α-cristobalite SiO2(101) with 4.9 single silanols per nm², reaction O-GeI3* + H → O-GeI2* + HI (ligand's removal by a hydrogen atom; following O-H* + GeI4 → O-GeI3* + HI; the grafted Ge is bonded to one O of the surface), 1.63 nm² cell
functional: HSE06-D3(BJ)//r2SCAN+rVV10 with a ωB97M-V cluster correction
remark: not checked against measurements
ΔE from infinitely separated reactants to infinitely separated products: -0.62 eV
ΔE$_{rxn}$ from separated reactants to products still adsorbed on the surface: -1.03 eV
ΔE for desorption of the volatile product: 0.41 eV

RhSi (Pnma, #62), iodine hopping between interstitial positions, stable configuration: substitutional I on the Si sublattice plus the ejected Si atom
functional: r²SCAN
remark: not checked against measurements; the lowest interstitial has a host atom off its site, which may take a high barrier to reach; the small cell strains the interstitial, raising its energy; the small cell strains the saddle, raising its energy; a lower path may have been missed
E$_{m}$ along [010] (no ZPE): 2.90 eV
ZPE-corrected diffusion barrier along [010]: 2.89 eV

aqueous conversion of [ReO3(C2H4NO2)(H2O)] (distorted octahedral, singlet, ligand bound by 1 amine N and 1 carboxyl O) to [ReO3(C2H4NO2)] (trigonal bipyramidal, singlet, ligand bound by 1 amine N and 1 carboxyl O), balanced by liquid water; ligand, in any protonation state: glycinate
functional: LC-ωPBE-D3(BJ)/SMD//B3LYP-D4 with no outer waters
remark: not checked against measurements
ΔG° at 25 °C: 11.4 kJ mol⁻¹

supported 5-atom Al cluster on adsorbate-free C54-TiSi$_{2}$(001), energetically best arrangement flat on the substrate
functional: r2SCAN+rVV10
remark: the thin slab distorts; the surface is metastable, as it has a lower form
closest Al···Al contact within the cluster: 2.54 angstrom
nearest-neighbor distance to a surface Si atom: 2.41 angstrom
net Hirshfeld spin moment of the cluster: 0.0 μB
cluster–support adhesion energy, E$_{adh}$ (gas-phase cluster fixed in the adsorbed geometry as reference, positive for binding): 11.47 eV

c-In$_{2}$O$_{3}$, Si$_\text{In}$-Zn$_\text{In}$ pair, charge +1, spin 1/2, on the In site with 6 O at a mean 2.19 Å and the In site with 6 O at a mean 2.19 Å, about C1 symmetry, nucleus: In with 5 O at 2.09 to 2.19 Å, 4.31 Å from the atom with the most spin
functional: PBEsol on HSE06 geometries
remark: a lower, rearranged state exists
e²Qq/h of ¹¹⁵In: 268 MHz
Voronoi spin population of the atom: 0.000 electrons

amorphous In-Ga-Zn oxide (In:Ga:Zn = 4:1:1), O atom (bonded to 4 In; 2.84 Å from the defect) at interstitial H (charge +1; as a hydroxyl; nearest metals Zn at 2.4 Å, Ga at 2.5 Å, In at 2.6 Å, In at 2.8 Å and In at 2.9 Å)
functional: HSE06 on r2SCAN geometries
remark: such values missed their lab check; a learned potential made the glass
C_Q (e²qQ/h) of ¹⁷O: -1.22 MHz

vapor-phase ligand metathesis of CuI with AlH(CH$_{3}$)$_{2}$ giving CuH and Al(CH$_{3}$)$_{2}$I
functional: ωB97X-D3(BJ)
length of the new copper–hydrogen bond in the first reaction product: 1.49 angstrom
MBO(Cu–H) for the new bond in the first product: 1.02
partial atomic charge (Hirshfeld) on Cu in product 1: 0.20 e
r(Al–I) for the bond formed in the second product: 2.47 angstrom
Mayer bond order of the second product's new aluminum–iodine bond: 1.13
Hirshfeld charge at the Al center of the second product: 0.53 e

clean iridium (111) surface, ordered monolayer of the carboxylic acid C7H6O2 (R-COOH → RCOO* + ½ H2, R = phenyl), 3.93 molecules/nm², 2 per cell
functional: BEEF-vdW on rev-vdW-DF2 geometries
remark: this kind of calculation missed its lab check; such changes were mostly too negative
work function shift ΔΦ on coating: -1.97 eV